Computed values

amorphous SiO2 with 4.1 OH/nm², reaction Mo(CO)6 → Mo(CO)5* + CO at a full inhibitor layer of 1,3-dimethylimidazol-2-ylidene (bound by IMe + H* → C5H9N2*; 0.7 per nm²), 1.45 nm² cell, gas at 10 Pa
functional: transition-state theory on HSE06-D3(BJ)//r²SCAN+rVV10
remark: not checked against measurements; an unconfirmed saddle; one patch of a glass that a learned potential made; the slab has a lower form; with estimated vibrations
log10 of the site-normalized net reaction rate in s⁻¹ at 150 °C, with competing channels neglected: -6.8
log10 of the site-normalized net reaction rate in s⁻¹ at 250 °C, with competing channels neglected: -5.6
log10 of the site-normalized net reaction rate in s⁻¹ at 350 °C, with competing channels neglected: -4.7

a-Si3N4 with 4.3 NH2/nm² and 4.3 NH/nm², reaction [CH3O3S]* + Ru(EtCp)2 → EtCp* + [CH3O3S]Ru(EtCp) (Ru(EtCp)2 = bis(ethylcyclopentadienyl)ruthenium) at a full inhibitor layer of methanesulfonic acid (bound by MeSO3H + NH2* → CH3SO3* + NH3; 3.4 per nm²), 1.16 nm² cell, gas at 10 Pa
functional: transition-state theory on HSE06-D3(BJ)//r²SCAN+rVV10
remark: not checked against measurements; from a constrained structure, not a true saddle; its edge-sharing tetrahedra may be unusually reactive; one patch of a glass that a learned potential made; the final products' energy is unknown; the slab has a lower form; with estimated vibrations
log10 of the site-normalized net reaction rate in s⁻¹ at 150 °C, with competing channels neglected: -64.3
log10 of the site-normalized net reaction rate in s⁻¹ at 250 °C, with competing channels neglected: -52.3
log10 of the site-normalized net reaction rate in s⁻¹ at 350 °C, with competing channels neglected: -44.1

Ru(0001) (clean surface), reaction C5H14NSi* + H2 → SiMe3(NMe2) + H* at a full inhibitor layer of (dimethylamino)trimethylsilane (bound by SiMe3(NMe2) → SiC5H14N* + ½ H2; 1.9 per nm²), 1.57 nm² cell, gas at 10 Pa
functional: transition-state theory on r²SCAN+rVV10
remark: this method missed its lab check on layers' densities and losses; a barrierless path may exist; includes a rearrangement of the surface; the adsorbed molecule has a nearly broken bond; the loss may only thin the layer
log10 of the site-normalized net reaction rate in s⁻¹ at 150 °C, with competing channels neglected: -1.6
log10 of the site-normalized net reaction rate in s⁻¹ at 250 °C, with competing channels neglected: 2.4
log10 of the site-normalized net reaction rate in s⁻¹ at 350 °C, with competing channels neglected: 3.7
log10 of the site-normalized net reaction rate in s⁻¹ at 450 °C, with competing channels neglected: 3.8

W(110) (clean surface), reaction Hf(NEtMe)4 → Hf(NEtMe)3* + NEtMe* (Hf(NEtMe)4 = tetrakis(ethylmethylamido)hafnium) at a full inhibitor layer of butanal (bound by butanal → C4H7O* + ½ H2; 4.0 per nm²), less one molecule per cell,, 1.48 nm² cell, gas at 10 Pa
functional: transition-state theory on r²SCAN+rVV10
remark: not checked against measurements; from a constrained structure, not a true saddle; the final products' energy is unknown; with estimated vibrations
log10 of the site-normalized net reaction rate in s⁻¹ at 150 °C, with competing channels neglected: -34.4
log10 of the site-normalized net reaction rate in s⁻¹ at 250 °C, with competing channels neglected: -29.2
log10 of the site-normalized net reaction rate in s⁻¹ at 350 °C, with competing channels neglected: -25.6

amorphous Al2O3 with 7.2 OH/nm², reaction [C2H3O2]* + Ru(EtCp)2 → EtCp* + [C2H3O2]Ru(EtCp)* (Ru(EtCp)2 = bis(ethylcyclopentadienyl)ruthenium) at a full inhibitor layer of acetic acid (bound by AcOH + OH* → C2H3O2* + H2O; 5.4 per nm²), less one molecule per cell,, 1.11 nm² cell, gas at 10 Pa
functional: transition-state theory on ωB97M-V//r²SCAN+rVV10
remark: not checked against measurements; from a constrained structure, not a true saddle; one patch of a glass that a learned potential made; the final products' energy is unknown; the reference layer relaxed to a lower form; the slab has a lower form; with estimated vibrations
log10 of the site-normalized net reaction rate in s⁻¹ at 150 °C, with competing channels neglected: -44.8
log10 of the site-normalized net reaction rate in s⁻¹ at 250 °C, with competing channels neglected: -36.7
log10 of the site-normalized net reaction rate in s⁻¹ at 350 °C, with competing channels neglected: -31.2